Calculated properties

When a sheet of HfSeTe [P3m1, No. 156] (2-layer-thick film) is calculated with PBE+D3(BJ), the cleavage energy is 0.5 J/m2.